Simulation summary

* reaction Ta(N(CH3)2)5* → Ta(CH3NCH2)(N(CH3)2)4* + H* on N-terminated ε-TaN(10-11): harmonic transition-state theory on RPBE//rev-vdW-DF2 (remark: the reactant is unbound in this method, so this means little) 200 °C forward rate constant, log10(k/s⁻¹) 9.0, 300 °C forward rate constant, log10(k/s⁻¹) 9.7, 400 °C forward rate constant, log10(k/s⁻¹) 10.1
* elementary step CH3OH* + * → CH3O* + H* on Mo(110): harmonic transition-state theory on optB88-vdW//rev-vdW-DF2 (remark: the same calculation in rev-vdW-DF2 missed its lab check on barriers) 200 °C forward rate constant, log10(k/s⁻¹) 11.2, 300 °C forward rate constant, log10(k/s⁻¹) 11.4, 400 °C forward rate constant, log10(k/s⁻¹) 11.6, log10 of the reverse rate coefficient in s⁻¹ per surface site at 300 °C, for unit coverages of the reacting species -2.4, log10 of the reaction probability per gas-surface collision at 300 °C 0.0
* the reaction Al(N(CH3)2)F2* → AlF2* + N(CH3)2* on Al/Ir-terminated IrAl(110): harmonic transition-state theory on rev-vdW-DF2 (remark: this method missed its lab check on barriers) 200 °C forward rate constant, log10(k/s⁻¹) 3.5, 300 °C forward rate constant, log10(k/s⁻¹) 5.1, 400 °C forward rate constant, log10(k/s⁻¹) 6.3, log10 of the reverse rate coefficient in s⁻¹ per surface site at 300 °C, for unit coverages of the reacting species 8.0, log10 of the reaction probability per gas-surface collision at 300 °C 0.0
* elementary step CCO* + * → CO* + C* on Ru(0001): harmonic transition-state theory on optB88-vdW//rev-vdW-DF2 (remark: the same calculation in rev-vdW-DF2 missed its lab check on barriers) 200 °C forward rate constant, log10(k/s⁻¹) 8.4, 300 °C forward rate constant, log10(k/s⁻¹) 9.2, 400 °C forward rate constant, log10(k/s⁻¹) 9.7, log10 of the reverse rate coefficient in s⁻¹ per surface site at 300 °C, for unit coverages of the reacting species 3.4
* the reaction cyclo[CH(SiH3)CHCHCHCH]* → cyclo[CH(SiH2)CHCHCHCH]* + H* on Si-terminated PtSi(011) (axes b < a < c): harmonic transition-state theory on r²SCAN+rVV10//rev-vdW-DF2 (remark: the same calculation in rev-vdW-DF2 missed its lab check on barriers; DFT didn't follow the whole path) 200 °C forward rate constant, log10(k/s⁻¹) 7.0, 300 °C forward rate constant, log10(k/s⁻¹) 7.8, 400 °C forward rate constant, log10(k/s⁻¹) 8.4, log10 of the reverse rate coefficient in s⁻¹ per surface site at 300 °C, for unit coverages of the reacting species -0.6, log10 of the reaction probability per gas-surface collision at 300 °C 0.0
* reaction IrO(cod)* → Ir(cod)* + O* on Ir(211), cod: 1,5-cyclooctadiene: harmonic transition-state theory on rev-vdW-DF2 (remark: this method missed its lab check on barriers) 200 °C forward rate constant, log10(k/s⁻¹) 9.8, 300 °C forward rate constant, log10(k/s⁻¹) 10.4, 400 °C forward rate constant, log10(k/s⁻¹) 10.9, log10 of the reverse rate coefficient in s⁻¹ per surface site at 300 °C, for unit coverages of the reacting species 3.5
* reaction HCl* → Cl* + H* on Si-terminated tetragonal MoSi2(112) precovered with 4.8 Cl per nm², 1.24 nm² cell: harmonic transition-state theory on rev-vdW-DF2 (remark: this method missed its lab check on clean surfaces' barriers; the surface itself rearranges; the layer rearranges into a higher form than its reference, and a lower one may exist) 200 °C forward rate constant, log10(k/s⁻¹) 7.9, 300 °C forward rate constant, log10(k/s⁻¹) 8.7, 400 °C forward rate constant, log10(k/s⁻¹) 9.3, log10 of the reverse rate coefficient in s⁻¹ per surface site at 300 °C, for unit coverages of the reacting species 1.3, common logarithm of the reaction probability per surface collision from the gas phase at 300 °C, layer blocking not included -4.4
* the reaction Ti(N(CH3)2)2Cl2* + Si* → Ti(N(CH3)2)2Cl* + SiCl* on Si-terminated C54-TiSi2(111): harmonic transition-state theory on r²SCAN+rVV10//rev-vdW-DF2 (remark: the same calculation in rev-vdW-DF2 missed its lab check on barriers; the surface itself rearranges; the barrier may be too low, as DFT didn't follow the whole path) log10 of the forward reaction rate per site in s⁻¹ at unit coverages and 200 °C 4.9, log10 of the forward reaction rate per site in s⁻¹ at unit coverages and 300 °C 6.3, log10 of the forward reaction rate per site in s⁻¹ at unit coverages and 400 °C 7.4
* F atom transfer from adsorbed WOF3 to the Si-terminated (112) surface of tetragonal WSi2, leaving WOF2*: harmonic transition-state theory on r²SCAN+rVV10//rev-vdW-DF2 (remark: the same calculation in rev-vdW-DF2 missed its lab check on barriers; no saddle, as the path falls straight to the products) 200 °C forward rate constant, log10(k/s⁻¹) 13.0, 300 °C forward rate constant, log10(k/s⁻¹) 13.1, 400 °C forward rate constant, log10(k/s⁻¹) 13.1, log10 of the reverse rate coefficient in s⁻¹ per surface site at 300 °C, for unit coverages of the reacting species 7.6
* reaction IrCl3* + Si* → IrCl2* + SiCl* on Si-terminated IrSi(011) (axes b < a < c): harmonic transition-state theory on r²SCAN+rVV10//rev-vdW-DF2 (remark: the same calculation in rev-vdW-DF2 missed its lab check on barriers; a bond is so stretched that an adsorbate may be little more than its pieces; the surface itself rearranges; a lower path, on which other bonds change too, may exist; the path may not begin at the reactant's pose) log10 of the forward reaction rate per site in s⁻¹ at unit coverages and 200 °C 8.0, log10 of the forward reaction rate per site in s⁻¹ at unit coverages and 300 °C 8.8, log10 of the forward reaction rate per site in s⁻¹ at unit coverages and 400 °C 9.4
* surface reaction Mo(NH2)F5(ads) → Mo(NH)F5(ads) + H(ads) on the Mo/N-terminated (001) plane of β-Mo2N: harmonic transition-state theory on optB88-vdW//rev-vdW-DF2 (remark: the same calculation in rev-vdW-DF2 missed its lab check on barriers) 200 °C forward rate constant, log10(k/s⁻¹) 1.4, 300 °C forward rate constant, log10(k/s⁻¹) 3.5, 400 °C forward rate constant, log10(k/s⁻¹) 4.9, log10 of the reverse rate coefficient in s⁻¹ per surface site at 300 °C, for unit coverages of the reacting species 1.7
* reaction Al(N(CH3)2)2(dmap)* → Al(N(CH3)2)(dmap)* + N(CH3)2* on Al/Ni-terminated NiAl(110), dmap: 1-dimethylamino-2-propoxide: harmonic transition-state theory on rev-vdW-DF2 (remark: this method missed its lab check on barriers) 200 °C forward rate constant, log10(k/s⁻¹) 6.6, 300 °C forward rate constant, log10(k/s⁻¹) 7.5, 400 °C forward rate constant, log10(k/s⁻¹) 8.2, log10 of the reverse rate coefficient in s⁻¹ per surface site at 300 °C, for unit coverages of the reacting species 8.2, log10 of the reaction probability per gas-surface collision at 300 °C 0.0
* the reaction CCCCC* → CCCC* + C* on Al-terminated γ-TiAl(110): harmonic transition-state theory on r²SCAN+rVV10//rev-vdW-DF2 (remark: the same calculation in rev-vdW-DF2 missed its lab check on barriers; the saddle has no imaginary mode on a rigid slab; the slab's lower magnetic state isn't used) 200 °C forward rate constant, log10(k/s⁻¹) -5.9, 300 °C forward rate constant, log10(k/s⁻¹) -2.5, 400 °C forward rate constant, log10(k/s⁻¹) -0.2, log10 of the reverse rate coefficient in s⁻¹ per surface site at 300 °C, for unit coverages of the reacting species 1.3
* ring opening of adsorbed cyclo[CCCHCHCH] to adsorbed CHCHCCCH on the mixed Co/Si-terminated CoSi(100) surface: harmonic transition-state theory on optB88-vdW//rev-vdW-DF2 (remark: the same calculation in rev-vdW-DF2 missed its lab check on barriers; the saddle has no imaginary mode on a rigid slab) 200 °C forward rate constant, log10(k/s⁻¹) 0.0, 300 °C forward rate constant, log10(k/s⁻¹) 2.4, 400 °C forward rate constant, log10(k/s⁻¹) 4.0, decadic logarithm of the backward rate coefficient in s⁻¹ at 300 °C 2.7
* reaction Hf(NH2)Cl4* + H* → Hf(NH2)Cl3* + HCl* on the Hf/N-terminated HfN(100) surface: harmonic transition-state theory on optB88-vdW//rev-vdW-DF2 (remark: the same calculation in rev-vdW-DF2 missed its lab check on barriers; the program warned about an electronic state; close to its periodic image, so may depend on the cell's size; freeing the products takes more than this barrier; only an estimate, as no saddle converged; a reactant or product has no intact minimum) log10 of the forward reaction rate per site in s⁻¹ at unit coverages and 200 °C -9.9, log10 of the forward reaction rate per site in s⁻¹ at unit coverages and 300 °C -5.9, log10 of the forward reaction rate per site in s⁻¹ at unit coverages and 400 °C -3.1
* the reaction SiF* → F* + Si* on Si-terminated Mo3Si(110): harmonic transition-state theory on optB88-vdW//rev-vdW-DF2 (remark: the same calculation in rev-vdW-DF2 missed its lab check on barriers) 200 °C forward rate constant, log10(k/s⁻¹) 7.3, 300 °C forward rate constant, log10(k/s⁻¹) 8.2, 400 °C forward rate constant, log10(k/s⁻¹) 8.9, log10 of the reverse rate coefficient in s⁻¹ per surface site at 300 °C, for unit coverages of the reacting species 7.5
* elementary step *Al(Me-amd)(C2H5) → *Al(Me-amd) + *C2H5 over Al/Rh-terminated RhAl(110), Me-amd: N,N'-dimethylacetamidinate: harmonic transition-state theory on r²SCAN+rVV10//rev-vdW-DF2 (remark: the same calculation in rev-vdW-DF2 missed its lab check on barriers) 200 °C forward rate constant, log10(k/s⁻¹) 7.9, 300 °C forward rate constant, log10(k/s⁻¹) 8.9, 400 °C forward rate constant, log10(k/s⁻¹) 9.7, log10 of the reverse rate coefficient in s⁻¹ per surface site at 300 °C, for unit coverages of the reacting species 7.7
* reaction Ni(tmeda)* → Ni(CH3N(CH2)CH2CH2N(CH3)CH3)* + H* on Ni/Si-terminated NiSi(111), tmeda: tetramethylethylenediamine: harmonic transition-state theory on r²SCAN+rVV10//rev-vdW-DF2 (remark: the same calculation in rev-vdW-DF2 missed its lab check on barriers) 200 °C forward rate constant, log10(k/s⁻¹) -1.2, 300 °C forward rate constant, log10(k/s⁻¹) 1.5, 400 °C forward rate constant, log10(k/s⁻¹) 3.5, log10 of the reverse rate coefficient in s⁻¹ per surface site at 300 °C, for unit coverages of the reacting species -3.6
* the reaction AlH(CH3)2F* + RuF4* → Ru(CH3)F4* + AlH(CH3)F* on Al-terminated RuAl(100): harmonic transition-state theory on RPBE//rev-vdW-DF2 (remark: the barrier may be too low, as DFT didn't follow the whole path) log10 of the forward reaction rate per site in s⁻¹ at unit coverages and 200 °C -3.2, log10 of the forward reaction rate per site in s⁻¹ at unit coverages and 300 °C -0.4, log10 of the forward reaction rate per site in s⁻¹ at unit coverages and 400 °C 1.5, log10 of the reverse rate coefficient in s⁻¹ per surface site at 300 °C, for unit coverages of the reacting species -0.1
* surface reaction TiI2* + H* → TiI* + HI* on the Al-terminated Al3Ti(110) surface: harmonic transition-state theory on optB88-vdW//rev-vdW-DF2 (remark: the same calculation in rev-vdW-DF2 missed its lab check on barriers; only an estimate, as no saddle converged) log10 of the forward reaction rate per site in s⁻¹ at unit coverages and 200 °C -8.2, log10 of the forward reaction rate per site in s⁻¹ at unit coverages and 300 °C -4.5, log10 of the forward reaction rate per site in s⁻¹ at unit coverages and 400 °C -1.9, log10 of the reverse rate coefficient in s⁻¹ per surface site at 300 °C, for unit coverages of the reacting species 12.0
* reaction Si(CH3)(OCH(CH2N(CH3)2)(CH3))* → SiOCH(CH2N(CH3)2)(CH3)* + CH3* on Ni(111): harmonic transition-state theory on RPBE//rev-vdW-DF2 200 °C forward rate constant, log10(k/s⁻¹) 1.6, 300 °C forward rate constant, log10(k/s⁻¹) 3.5, 400 °C forward rate constant, log10(k/s⁻¹) 4.9, log10 of the reverse rate coefficient in s⁻¹ per surface site at 300 °C, for unit coverages of the reacting species 6.4
* elementary step Rh(PF3)3* + * → Rh(PF3)2* + PF3* on Rh(111): harmonic transition-state theory on RPBE//rev-vdW-DF2 (remark: a bond is so stretched that an adsorbate may be little more than its pieces; the path may not begin at the reactant's pose; no saddle, as the path falls straight to the products) 200 °C forward rate constant, log10(k/s⁻¹) 13.0, 300 °C forward rate constant, log10(k/s⁻¹) 13.1, 400 °C forward rate constant, log10(k/s⁻¹) 13.1
* reaction Ti(CH3CH(CH3)O)4(NH)* → Ti(CH3CH(CH3)O)3(NH)* + CH3CH(CH3)O* on N/Ti-terminated TiN(100): harmonic transition-state theory on RPBE//rev-vdW-DF2 200 °C forward rate constant, log10(k/s⁻¹) 4.1, 300 °C forward rate constant, log10(k/s⁻¹) 5.6, 400 °C forward rate constant, log10(k/s⁻¹) 6.7, log10 of the reverse rate coefficient in s⁻¹ per surface site at 300 °C, for unit coverages of the reacting species 3.0
* elementary step WO2(C2H4)Cl* + * → WO2Cl* + C2H4* on W(110): harmonic transition-state theory on RPBE//rev-vdW-DF2 200 °C forward rate constant, log10(k/s⁻¹) 4.0, 300 °C forward rate constant, log10(k/s⁻¹) 5.7, 400 °C forward rate constant, log10(k/s⁻¹) 6.8, log10 of the reverse rate coefficient in s⁻¹ per surface site at 300 °C, for unit coverages of the reacting species 0.1
* the reaction Al(iPr-amd)I* → AlI* + iPr-amd* on Al-terminated θ-CuAl2(001), iPr-amd: N,N'-diisopropylacetamidinate: harmonic transition-state theory on r²SCAN+rVV10//rev-vdW-DF2 (remark: the same calculation in rev-vdW-DF2 missed its lab check on barriers) 200 °C forward rate constant, log10(k/s⁻¹) 7.8, 300 °C forward rate constant, log10(k/s⁻¹) 8.8, 400 °C forward rate constant, log10(k/s⁻¹) 9.6, log10 of the reverse rate coefficient in s⁻¹ per surface site at 300 °C, for unit coverages of the reacting species 8.3
* reaction Ni(cyclo[CCHCHCHCH])(Cp)* → Ni(Cp)* + cyclo[CCHCHCHCH]* on Ni-terminated δ-Ni2Si(100) (axes b < a < c): harmonic transition-state theory on RPBE//rev-vdW-DF2 200 °C forward rate constant, log10(k/s⁻¹) 7.5, 300 °C forward rate constant, log10(k/s⁻¹) 8.4, 400 °C forward rate constant, log10(k/s⁻¹) 9.1, log10 of the reverse rate coefficient in s⁻¹ per surface site at 300 °C, for unit coverages of the reacting species 11.8
* surface reaction CH2CH_ads → C2H2_ads + H_ads on CoAl(110), Al/Co termination: harmonic transition-state theory on r²SCAN+rVV10//rev-vdW-DF2 (remark: the same calculation in rev-vdW-DF2 missed its lab check on barriers; the slab's lower magnetic state isn't used) 200 °C forward rate constant, log10(k/s⁻¹) 9.0, 300 °C forward rate constant, log10(k/s⁻¹) 9.7, 400 °C forward rate constant, log10(k/s⁻¹) 10.2, log10 of the reverse rate coefficient in s⁻¹ per surface site at 300 °C, for unit coverages of the reacting species 0.0
* surface reaction CH3CHNCH3(ads) → CH3CNCH3(ads) + H(ads) on ScSi(010) with mixed Sc/Si termination (c < a < b): harmonic transition-state theory on rev-vdW-DF2 (remark: this method missed its lab check on barriers; the program warned about an electronic state) 200 °C forward rate constant, log10(k/s⁻¹) 7.5, 300 °C forward rate constant, log10(k/s⁻¹) 8.5, 400 °C forward rate constant, log10(k/s⁻¹) 9.3, log10 of the reverse rate coefficient in s⁻¹ per surface site at 300 °C, for unit coverages of the reacting species 6.9, log10 of the reaction probability per gas-surface collision at 300 °C 0.0
* reaction Al(C2H5)2(Cp)* → Al(C2H5)(Cp)* + C2H5* on Al/Sc-terminated Al3Sc(111): harmonic transition-state theory on optB88-vdW//rev-vdW-DF2 (remark: the same calculation in rev-vdW-DF2 missed its lab check on barriers) 200 °C forward rate constant, log10(k/s⁻¹) 9.1, 300 °C forward rate constant, log10(k/s⁻¹) 9.8, 400 °C forward rate constant, log10(k/s⁻¹) 10.3, log10 of the reverse rate coefficient in s⁻¹ per surface site at 300 °C, for unit coverages of the reacting species 7.9, log10 of the reaction probability per gas-surface collision at 300 °C 0.0
* CuH* dissociation to Cu* and H* on the Cu(111) surface: harmonic transition-state theory on r²SCAN+rVV10//rev-vdW-DF2 (remark: the same calculation in rev-vdW-DF2 missed its lab check on barriers) 200 °C forward rate constant, log10(k/s⁻¹) 11.8, 300 °C forward rate constant, log10(k/s⁻¹) 11.9, 400 °C forward rate constant, log10(k/s⁻¹) 11.9, log10 of the reverse rate coefficient in s⁻¹ per surface site at 300 °C, for unit coverages of the reacting species 10.5